film of Ag(001) on AlN(10−10) by r2SCAN+rVV10 => interfacial separation 2.24 Å
InSb(100) (F-43m)/Mg$_2$NF(001) (I4$_1$/amd) heterojunction by r2SCAN+rVV10 with HSE06 band edges => ΔE$_v$ (film relative to the substrate) 1.87 eV, ΔE$_c$ (film relative to the substrate) -1.71 eV
VPt$_3$ on diamond(100) by r2SCAN with HSE06 band edges (remark: this method failed its lab check) => n-type Schottky barrier 4.31 eV, p-type Schottky barrier 0.98 eV
Bi$_2$Se$_3$(0001) (R-3m) with a Ni$_3$P(110) (I-4) overlayer by r2SCAN+rVV10 (remark: this method failed a lab check: work of separation) => interfacial work of separation 0.79 J/m^2